compound	space group	case	method	remark	result
In2O3 (Ia-3) with Sb on 6.25% of the In sites (1.9×10²¹ cm⁻³)	-	periodic array of neutral dopants, site beside 6 O, at the undoped r2SCAN lattice, no spin-orbit coupling	HSE06 on r2SCAN geometries	not checked against measurements; one dopant per cell can't show mixed charge states	number of free carriers per dopant in the host's bands 0.00
regular Hf-O bond near the interface of monoclinic HfO2(001) on amorphous SiO2	-	0.3 Å into the monoclinic HfO2 from interface 1, total charge 0, reaction: Hf-O + H2O → Hf-OH + H-O	HISS	one path at one site in one model; not checked against measurements	forward barrier 1.62 eV; reverse barrier 1.04 eV; reaction energy (final less initial state) 0.58 eV
amorphous SiO<sub>2</sub> film on amorphous InGaZnO<sub>4</sub>	-	In atom (bonded to 5 O at 1.98 to 2.43 Å; 3.3 Å from the defect's centre; 0.7 Å into the amorphous SiO2 from the interface) at an O vacancy (charge 0; 1.3 Å into the amorphous InGaZnO4 from the interface) in a stack	HSE06	one small model of the interface; includes a wider rearrangement of the stack	intrinsic-atomic-orbital (IAO) charge of In (ground state) 1.33 e
gas-phase addition reaction of RuO<sub>4</sub> with Si<sub>2</sub>H<sub>6</sub> giving RuO<sub>2</sub>(SiH<sub>3</sub>O)<sub>2</sub>	-	-	r2SCAN-D4//ωB97X-D3(BJ)	not checked against measurements	reaction enthalpy at 298 K -305.1 kJ/mol
aqueous reaction of H<sub>3</sub>PO<sub>4</sub> with Ti(OH)<sub>3</sub>-NH<sub>2</sub> (a model cluster for the oxidised surface of titanium nitride) that breaks the Ti–N bond	-	pathway with the entering group first bound to the metal, at 1 M etchant with 3 more explicit waters	r2SCAN-D4/SMD//B3LYP-D4	this method missed its lab check; the change with temperature is unreliable; the metal has fewer neighbors than in many solids, so may react far more easily than its film; the metal may hold too few waters; ωB97M-V's barriers on metals are below measured ones	log10 of the Eyring rate per bond in s⁻¹ (80 °C, 1 mol/L of etchant) 7.4; log10 of the Eyring rate per bond in s⁻¹ (160 °C, 1 mol/L of etchant) 8.7
CaF<sub>2</sub>	Fm-3m, no. 225	Ni-on-Ca substitution	HSE06	this charge state isn't settled	distance from the Ni atom to its nearest neighbour, F (charge 0) 2.11 Å; displacement of the Ni atom from the lattice site (charge 0) 0.00 Å; distance from the Ni atom to its nearest neighbour, F (charge -1) 2.02 Å; displacement of the Ni atom from the lattice site (charge -1) 1.09 Å; distance from the Ni atom to its nearest neighbour, F (charge -3) 2.15 Å; displacement of the Ni atom from the lattice site (charge -3) 1.13 Å
dissociation of adsorbed IrO into adsorbed Ir and O on Ir(211)	-	-	r2SCAN+rVV10//rev-vdW-DF2	this method puts whole depositions too far uphill	reaction energy (each species adsorbed separately) 0.08 eV
Cl_O in amorphous In-Ga oxide (In:Ga = 3:1)	-	O site originally coordinated by Ga (1.97 Å) and three In (2.12, 2.19 and 2.32 Å)	HISS	a learned potential made the glass; not checked against measurements; one site in one model	reaction energy of filling the O vacancy (negative if favourable) (from ½Cl2, charge +2 when empty and +1 when filled, Fermi level at the conduction band minimum) -1.01 eV
aqueous half-reaction [Cu(C2O4)(H2O)4] + e⁻ ⇌ [Cu(C2O4)(H2O)]⁻ + 3 H2O	-	ligand, in any protonation state: oxalate	r2SCAN-D4/SMD//B3LYP-D4 with no outer waters and a literature proton hydration energy	the same calculation in ωB97M-V/SMD missed its lab check; the method's mean absolute error on like measurements is 0.26 V	standard reduction potential vs SHE -0.22 V
electron-attachment-induced fragmentation of gaseous B(OH) into OH⁻ and a neutral boron atom	-	-	B2GP-PLYP-D3(BJ)//ωB97X-D3(BJ)	not checked against measurements	thermochemical threshold energy at 0 K 4.94 eV
zinc-blende GaAs	F-43m, no. 216	complex formed by a Ga-site vacancy and a N-on-As substitution, charge -1, spin 1, about Cs symmetry, nucleus: As with 3 Ga at 2.44 to 2.46 Å, with the most spin, mean of 2 alike	DD-PBE0 on HSE06 geometries	-	quadrupole coupling eQVzz/h of ⁷⁵As 54.9 MHz; net spin on the atom (in its Voronoi cell) 0.382 electrons
the reaction Ru(acac)2(CO)2* → Ru(CH3C(O)CHC(CH2)O)(acac)(CO)2* + H* on Ru(0001) precovered with 13.2 Al per nm²	-	1.59 nm² cell, acac: acetylacetonate	optB88-vdW//rev-vdW-DF2	the same calculation in rev-vdW-DF2 missed its lab check on clean surfaces' barriers; the surface itself rearranges; the search may have missed a lower arrangement of the layer	energy of the transition state relative to the gas-phase reactant -2.23 eV